Calculated properties

GGA-PBE gives GeSiO4 [P63] (P3 order with 100% unlike pairs) an energy relative to the P321 order of 9.698 meV/atom.